Calculated properties

When the reaction P-O + H2S → P-SH + H-O of one molecule with one P-O bond in Si$_{28}$B$_6$P$_4$O$_{75}$ model of BPSG with three B and two P for every 14 Si (at one 1.57 Å bond picked for a low transition state and for a low product, with the attacked P bonded to 4 O, and the leaving O to 1 P and 1 Si at an angle of 151° to the bond, with the molecule beside it, before it reacts) is calculated with r2SCAN+rVV10 (remark: the glass is a bond-switching model), the Bader charge of the attacked P is 3.78 e, the Bader charge of the leaving O is -1.60 e, the Bader charge of the molecule's S is 0.07 e and the Bader charge of the transferred H is -0.05 e.